Calculated properties

We ran LAK on r2SCAN geometries on a Ga atom (bonded to 4 O; 3.53 Å from the defect) (the higher in coupling of 2 such) at an O vacancy (charge +2; the missing O was bonded to 4 Ga; nearest metals Ga at 2.1 Å, Ga at 2.1 Å, Ga at 2.3 Å, Ga at 2.4 Å and Ga at 3.1 Å) in amorphous Ga2O3 (remark: such values missed their lab check; a learned potential made the glass) and found that its gallium-71 quadrupolar coupling C_Q is 16.4 MHz.
When a Ga atom (bonded to 4 O; 3.66 Å from the defect) at an O vacancy (charge 0; the missing O was bonded to 2 In and 2 Ga; nearest metals In at 2.0 Å, Ga at 2.0 Å, Ga at 2.4 Å, In at 2.9 Å and In at 3.4 Å) in a-InGaO (In:Ga = 1:1) is calculated with r²SCAN (remark: such values missed their lab check; a learned potential made the glass), the gallium-71 quadrupolar coupling C_Q is -20.2 MHz and the EFG asymmetry parameter η is 0.59.